When a (001) film of Sr2TcO4 (about 13 Å thick, with Ca for the outermost Sr) is calculated with PBEsol, the density of states within about 0.2 eV of the Fermi energy is 0.376 states/eV per atom.

When Al2GaP2As (space group Imm2, no. 44) is calculated with PBEsol, the atomic volume is 21.2 Å3/atom.

When Ta2W4Mo(010) surface (space group Cm, no. 8) (d_slab = 6.7 Å) is calculated with r2SCAN+SOC (remark: doubtful: it includes the strain energy of another functional's geometry), the γ_surf is 3.40 J m⁻².

When Zr6Fe7(10-11) surface (space group R-3m, no. 166) (d_slab = 8.5 Å) is calculated with r2SCAN (remark: doubtful: it includes the strain energy of another functional's geometry), the γ_surf is 2.12 J m⁻².

We ran r2SCAN on the (11-20) surface of CsRbO (space group R3m) (4.1 Å film) and found that its γ_surf is 0.21 J m⁻².

When the (100) facet of mercury(II) selenide (HgSe) (space group Pmmn, no. 59) (d_slab = 8.7 Å) is calculated with HISS+SOC, the CBM depth below vacuum is 4.53 eV.

When SrMgGe3(001) surface (space group Cmcm, no. 63) (d_slab = 8.1 Å) is calculated with HSEsol (remark: doubtful), the vacuum work function is 4.00 eV.

When Ti2WGe2 (space group P4/mbm, no. 127) is calculated with r2SCAN+SOC, the density of states within about 0.4 eV of the Fermi energy is 0.398 states/eV per atom.